Computed values

CeNiO6Te (space group P4_2nm, no. 102) was studied in r²SCAN+U, where its K_0 equals 155 GPa.

Within r²SCAN+rVV10, Bi2K4Zn (space group R-3m, no. 166) is found to have a K_0 of 13 GPa.

Within DFT-r2SCAN, LaHfPd6 (space group P4/mmm) is found to have a K_0 of 147 GPa.

Na2Zn3F8 (space group C2/m) was studied in DFT-r2SCAN, where its K_0 equals 56 GPa.

Ni2SbSc5 (space group I4/mcm, no. 140) was studied in DFT-r2SCAN, where its K_0 equals 80 GPa.

Ag6BaGe2 (space group P4/mmm, no. 123) was studied in r²SCAN+rVV10, where its K_0 equals 79 GPa.

Within DFT-r2SCAN, NbReSi (space group Ima2, no. 46) is found to have a K_0 of 259 GPa.

Pd3Ge2 (space group Cmcm) was studied in r²SCAN+rVV10, where its K_0 equals 159 GPa.